DFT results

sublimation Hf2(thd)2(OiPr)6(s) → Hf2(thd)2(OiPr)6(g), molecular crystal, P-1, 1 formula unit per primitive cell, disordered crystal approximated by an ordered cell / rev-vdW-DF2 (remark: this method missed its lab check on differences between like compounds) / ZPE correction to the sublimation energy: -2.3 kJ/mol
solid C8H20Sb2 (SMILES C[CH2][Sb]([CH2]C)[Sb]([CH2]C)[CH2]C), molecular solid, space group: P21/c, formula units per primitive cell: 4 / rev-vdW-DF2 (remark: this method missed its lab check on differences between like compounds; the crystal's bond lengths may be wrong, to judge by measurements; the crystal's structure is less sure, from a coarse mesh) / ZPE correction to the sublimation energy: -0.4 kJ/mol